| formula | symmetry | case | observed | theory | remark | result |
|---|---|---|---|---|---|---|
| K2UF6 | P-62m | - | - | PBEsol | - | elastic Debye temperature 272.3 K |
| Ga2CuTe4 | #111 | - | - | HSE06 | - | density of states within about 0.2 eV of the Fermi level 0.414 states/eV per atom; shear modulus (Hill average) 11.96 GPa; Young's modulus (Hill average) 32.25 GPa; energy relative to the Fmm2 structure 2.39 meV/atom; Poisson's ratio (Hill average) 0.348; longitudinal speed of sound in a polycrystal 2.996 km/s |
| Cd2Mg3S3Se2 | Imm2 | - | - | optB88-vdW | - | calculated band gap 1.94 eV |
| LaSr4Ba | #38 | - | - | PET-OMat-S (machine-learned potential) | - | bulk modulus 12 GPa |
| Nb11Cr | Cmmm | - | - | HSE06 | - | density of states within about 0.4 eV of the Fermi level 1.034 states/eV per atom |
| KNbO3 | P4mm | +2% biaxial strain in the (110) plane | unstrained KNbO3 (Amm2): refractive index 2.33 (at 633 nm) | HSE06+BSE | - | binding energy of the lowest direct exciton 0.500 eV; energy of the lowest bright exciton 3.220 eV; refractive index at 589 nm with excitons 2.370 |
| Zn4SnSe5 | #139 | under an applied pressure of 10 GPa | - | PBEsol | - | calculated band gap 0.00 eV |
| In2BiTe | P4/mmm | - | - | r²SCAN+SOC | - | calculated band gap 0.00 eV |
| SrCaFeSnO6 | F-43m | - | - | r2SCAN | - | reflectance at 589 nm 17.54 %; refractive index at 589 nm 2.164; extinction coefficient at 589 nm 0.697; refractive index at 193 nm 1.995; extinction coefficient at 193 nm 0.690 |
| NiLaAs2 | #129 | - | - | PBEsol | - | lowest optical phonon at the zone centre (negative if imaginary) 19.44 cm⁻¹ |
| TaCr6Ge6 | P6/mmm | - | - | PET-OMat-S (machine-learned potential) | - | elastic constant C44 101.2 GPa; Poisson's ratio (Hill average) 0.254; longitudinal speed of sound in a polycrystal 5.938 km/s; transverse speed of sound in a polycrystal 3.409 km/s; elastic Debye temperature 470.2 K |
| Mo2Mn | I4/mmm | - | - | r2SCAN | not the ground state | net magnetic moment 0.73 μB per atom |